DFT results

We ran TASK on r2SCAN geometries on GaAs (F-43m) with Mg replacing 3.7% of the Ga atoms (8.1×10²⁰ cm⁻³) (periodic dopants in the neutral charge state, lattice vectors of the r2SCAN-relaxed undoped host, spin-orbit effects omitted) (remark: the same calculation in HSE06 missed its lab check) and found that its blue shift of the absorption edge is 0.441 eV, its optical effective mass of holes m*_opt is 0.433 mₑ and its bare free-carrier plasmon energy is 1.61 eV.
We ran LAK on r2SCAN geometries on InAs (F-43m) with Mg replacing 3.12% of the In atoms (5.6×10²⁰ cm⁻³) (ordered neutral dopants, r2SCAN+rVV10 lattice parameters of the pristine host, spin-orbit coupling neglected) (remark: the same calculation in HSE06 missed its lab check) and found that its blue shift of the absorption edge is 0.409 eV, its optical effective mass of holes m*_opt is 0.505 mₑ and its bare free-carrier plasmon energy is 1.23 eV.
When ZnO:Hf (P6_3mc, N_Hf = 5.9×10²⁰ cm⁻³, substitutional on 1.39% of the Zn sublattice) (periodic dopants in the neutral charge state, lattice vectors of the r2SCAN-relaxed undoped host, spin-orbit effects omitted) is calculated with TASK on r2SCAN geometries (remark: the same calculation in HSE06 missed its lab check), the Moss–Burstein shift from rigid-band filling of the pure host to the same electron concentration is 1.281 eV, the rigid-band conductivity effective mass of the pure host at the same free-electron density is 0.460 mₑ and the unscreened ħω_p (undoped host, rigid bands, same electron concentration) is 1.88 eV.
When InAs (F-43m) with a substitutional silicon concentration of 1.1×10²¹ cm⁻³ (6.25% of the indium sublattice) (ordered neutral dopants, r2SCAN+rVV10 lattice parameters of the pristine host, spin-orbit coupling neglected) is calculated with r²SCAN (remark: the same calculation in HSE06 missed its lab check), the Moss–Burstein shift from rigid-band filling of the pure host to the same electron concentration is 1.569 eV, the rigid-band conductivity effective mass of the pure host at the same free-electron density is 0.256 mₑ and the unscreened ħω_p (undoped host, rigid bands, same electron concentration) is 2.45 eV.
When InAs (F-43m) with Sn replacing 1.56% of the In atoms (2.8×10²⁰ cm⁻³) (ordered neutral dopants, r2SCAN+rVV10 lattice parameters of the pristine host, spin-orbit coupling neglected) is calculated with LAK on r2SCAN geometries (remark: the same calculation in HSE06 missed its lab check), the Moss–Burstein shift from rigid-band filling of the pure host to the same electron concentration is 1.153 eV, the rigid-band conductivity effective mass of the pure host at the same free-electron density is 0.242 mₑ and the unscreened ħω_p (undoped host, rigid bands, same electron concentration) is 1.26 eV.
When GaN:Be (P6_3mc, N_Be = 9.2×10²⁰ cm⁻³, substitutional on 2.08% of the Ga sublattice) (periodic dopants in the neutral charge state, lattice vectors of the r2SCAN-relaxed undoped host, spin-orbit effects omitted) is calculated with r²SCAN (remark: the same calculation in HSE06 missed its lab check), the blue shift of the absorption edge is 0.230 eV, the optical effective mass of holes m*_opt is 1.48 mₑ and the bare free-carrier plasmon energy is 0.922 eV.
We ran r²SCAN on Ia-3 In2O3 with 9.5×10²⁰ Hf atoms/cm³ occupying 3.12% of the In positions (neutral dopant in a periodic supercell, site coordinated by 6 O, undoped r2SCAN lattice parameters, site symmetry 2, without SOC) (remark: the same calculation in HSE06 missed its lab check; another form is close in energy, and other methods may prefer it) and found that its Moss–Burstein shift from rigid-band filling of the pure host to the same electron concentration is 1.221 eV, its rigid-band conductivity effective mass of the pure host at the same free-electron density is 0.389 mₑ and its unscreened ħω_p (undoped host, rigid bands, same electron concentration) is 1.84 eV.
When InAs (F-43m) with Be on 6.25% of the In sites (1.1×10²¹ cm⁻³) (periodic array of neutral dopants, at the undoped r2SCAN+rVV10 lattice, no spin-orbit coupling) is calculated with r²SCAN (remark: the same calculation in HSE06 missed its lab check), the blue shift of the absorption edge is 0.615 eV, the optical effective mass of holes m*_opt is 0.518 mₑ and the bare free-carrier plasmon energy is 1.72 eV.